DFT results

dissociative electron attachment to gas-phase WOCl4 yielding WCl4⁻ + O was studied in ωB97M-V//ωB97X-D3(BJ) (remark: not checked against measurements; unsure, as CCSD(T) disagrees), where its 0 K thermochemical limit for the reaction equals 3.52 eV.
Within ωB97M-V//ωB97X-D3(BJ), the gas-phase dissociative ionization e⁻ + Mo(CO)(CNMe) → Mo(CO) + CNMe⁺ + 2 e⁻ (CNMe: methyl isocyanide) (remark: not checked against measurements; a ground state's spin is unsure) is found to have a 0 K thermochemical limit for the reaction of 13.00 eV.
Within PBE0-D3(BJ)//ωB97X-D3(BJ), the I⁻ + Fe channel in DEA to gaseous FeI (remark: not checked against measurements; a ground state's spin is unsure) is found to have a 0 K thermochemical limit for the reaction of -0.55 eV.
Within B2GP-PLYP-D3(BJ)//ωB97X-D3(BJ), the gas-phase ion-pair formation e⁻ + PHF2 → PHF⁺ + F⁻ + e⁻ (remark: not checked against measurements) is found to have a 0 K thermochemical limit for the reaction of 11.12 eV.